HSE06 hybrid DFT predicts that a dangling bond on a twofold-coordinated N atom (two Si neighbors) close to the SiO2/Si3N4 interface (a-Si3N4 side of interface 2, d = 3.7 Å) (remark: one site in one model; shallow levels aren't counted; the defect moves or rebonds away from this site) has a stable charge state at the VBM of amorphous Si3N4 of 2 e and a defect charge state with the Fermi level at the conduction band edge of amorphous Si3N4 of -1 e.